Computed values

| compound | symmetry | system | method | result |
|---|---|---|---|---|
| trigonal NaSc3Ga4Hf2N10 | P3m1, no. 156 | - | r²SCAN | ΔEf -1.39 eV/atom |
| monoclinic BiGaF8 | C2/m, no. 12 | - | r2SCAN+rVV10 | crystallographic density Dx 4.76 g/cm3; decomposition energy ΔEd (compound minus competing phases) 27 meV per atom; cohesive energy per atom 3.61 eV/atom |
| h-BN | - | (0001) face | r2SCAN+rVV10 | E_surf 0.21 J/m² |
| rhombohedral NbRh3Pd2 | R3m, no. 160 | - | r²SCAN | V/N 14.6 Å^3/atom |